formula, symmetry, functional, remark, formation energy from the elements [eV per atom]
V3Nb2Cr2, C2/m, mBEEF, doubtful: it includes the strain energy of another functional's geometry, 0.12